DFT results

We ran MS-PBEl on Pd3NiAu2 in P4/mmm (spins ferromagnetic) (remark: doubtful: it includes the strain energy of another functional's geometry) and found that its formation energy is -0.07 eV/atom. When Pb5ZnS2Te4 in No. 8 is calculated with DFT (PBEsol), the formation energy is -0.32 eV/atom. When HgN4H8Cl2 in No. 12 is calculated with r2SCAN meta-GGA, the formation energy is -0.30 eV/atom. We ran RPA@r2SCAN on Ta2WAl in No. 123 and found that its formation energy is -0.12 eV/atom. We ran r2SCAN meta-GGA on PdCu4Ga in No. 216 and found that its formation energy is -0.05 eV/atom. When ZrPdSi in Pnma is calculated with PET-OMat-S (machine-learned potential), the formation energy is -1.00 eV/atom. When Hf4Pt2In5 in No. 10 is calculated with PET-OMAD-S (machine-learned potential), the formation energy is -0.51 eV/atom. When PtAgF6 in No. 12 is calculated with OFR2 (remark: doubtful: it includes the strain energy of another functional's geometry), the formation energy is -1.25 eV/atom.